According to TASK on r²SCAN geometries, Zn2SnO4 (P4122) with Mo on 25% of the Sn sites (3.1×10²¹ cm⁻³) (periodic array of neutral dopants, at the undoped r2SCAN lattice, no spin-orbit coupling) (remark: not checked against measurements) has a centroid of the majority-spin Mo d resonance in the conduction band, measured from the valence band maximum of 6.27 eV, a lower edge of the majority-spin Mo d band in the conduction band relative to the VBM of 5.39 eV, a majority-spin Mo d CB resonance, upper edge above E_v of 6.90 eV, a filling fraction of the majority-spin Mo d state in the conduction band of 0.0 % and a localization on Mo of the majority-spin Mo d level in the CB of 45 %.